Calculations on P$_{\mathrm{B}}$ in trigonal SrPt$_2$B (space group P3$_2$12, no. 153) (1 in 9) with DFT (r2SCAN) yield a lattice constant a of 5.691 Å, a lattice constant c of 7.590 Å, a mean distance from the doped site to its 4 nearest neighbours of 2.313 Å and a change in volume per atom of 1.589 %.